Simulation summary

crystal	space group	system	theory	result
Sc6YBiO12	R-3	-	HSE06	lowest optical phonon at the zone centre (negative if imaginary) 36.56 cm⁻¹
La2AgAl7	P4mm	-	HSE06	lowest optical phonon at the zone centre (negative if imaginary) 61.38 cm⁻¹
CoSnF6	R-3	-	MACE-MPA-0 (machine-learned potential)	lowest optical phonon at the zone centre (negative if imaginary) 89.47 cm⁻¹
BaGe2	P-3m1	fixed BaSi2 cell	LDA	lowest optical phonon at the zone centre (negative if imaginary) 123.4 cm⁻¹
RbBrF2	R-3m	(0001) biaxial strain, ε = -0.75%	PBEsol	lowest optical phonon at the zone centre (negative if imaginary) 66.90 cm⁻¹; mean electronic relative permittivity 2.181; long-wavelength refractive index (mean over directions) 1.477; birefringence (extraordinary less ordinary index) 0.200
NbPdGe	P-62m	-	MACE-MPA-0 (machine-learned potential)	lowest optical phonon at the zone centre (negative if imaginary) 73.55 cm⁻¹
full-Heusler Co2FeAl	-	+1.5% uniaxial deformation along [111]	SevenNet-0 (machine-learned potential)	lowest optical phonon at the zone centre (negative if imaginary) 175.0 cm⁻¹
InAl3Sb4	P-43m	at 1 GPa	PBEsol	lowest optical phonon at the zone centre (negative if imaginary) 43.92 cm⁻¹; mean lattice thermal conductivity at 300 K 15.69 W/(m K); mean lattice thermal conductivity at 300 K with a single isotope of each element 15.81 W/(m K)
GaSnIO6	P312	-	PBEsol	lowest optical phonon at the zone centre (negative if imaginary) 78.73 cm⁻¹
K2BaS2	I4/mmm	-	PET-OMat-S (machine-learned potential)	lowest optical phonon at the zone centre (negative if imaginary) -54.62 cm⁻¹
ScCuSe2	Pnma	-	PET-OMat-S (machine-learned potential)	lowest optical phonon at the zone centre (negative if imaginary) 42.71 cm⁻¹; mean lattice thermal conductivity at 300 K 1.210 W/(m K); mean lattice thermal conductivity at 300 K with a single isotope of each element 1.213 W/(m K)
PtRh3	Pm-3m	-	r2SCAN	lowest optical phonon at the zone centre (negative if imaginary) 158.3 cm⁻¹; electron-phonon coupling constant λ 0.437; electrons' mean free path at 300 K 6.258 nm
Tl2Ga2S3Te	P3m1	under 1.5 GPa	MACE-MPA-0+D3(BJ) (machine-learned potential)	lowest optical phonon at the zone centre (negative if imaginary) 14.22 cm⁻¹
Pb2SeTe	Pmm2	+0.8% uniaxial strain along [010]	PET-MAD-S 1.6 (machine-learned potential)	lowest optical phonon at the zone centre (negative if imaginary) -49.65 cm⁻¹
CdHg2Zn2Te5	R3m	-	SevenNet-0 (machine-learned potential)	lowest optical phonon at the zone centre (negative if imaginary) 17.68 cm⁻¹
Al2B4N3P3	C222	-	r2SCAN	lowest optical phonon at the zone centre (negative if imaginary) 188.4 cm⁻¹; mean lattice thermal conductivity at 300 K 31.27 W/(m K); mean lattice thermal conductivity at 300 K with a single isotope of each element 31.57 W/(m K)